Calculated properties

clean Cu(111) vs. amorphous SiO2 with 4.1 OH/nm², initial uptake of (cyclopentadienyl)tris(dimethylamido)hafnium after the inhibitor butylphosphonic acid (100 Pa; a full layer wherever it stays), precursor partial pressure 10 Pa
functional: transition-state theory on rev-vdW-DF2//r²SCAN+rVV10 (no better than guessing on published processes)
remark: this method missed its lab check on sticking probabilities; first steps on ideal surfaces, not a film's selectivity; one patch of a glass that a learned potential made; the limits are for a further step that takes 1 s or no time; the slab has a lower form; this approach missed its lab check on selectivity; uptake on Cu(111) is rough; uptake on SiO2 is rough
lower bound on log10 of the ratio of uptake rates, Cu(111) to SiO2, at 150 °C: -36.4
lower bound on log10 of the ratio of uptake rates, Cu(111) to SiO2, at 250 °C: -29.0
lower bound on log10 of the ratio of uptake rates, Cu(111) to SiO2, at 350 °C: -23.9
orders of magnitude by which uptake on Cu(111) is faster than on SiO2 at 150 °C, upper limit: 0.7
orders of magnitude by which uptake on Cu(111) is faster than on SiO2 at 250 °C, upper limit: 1.0
orders of magnitude by which uptake on Cu(111) is faster than on SiO2 at 350 °C, upper limit: 1.3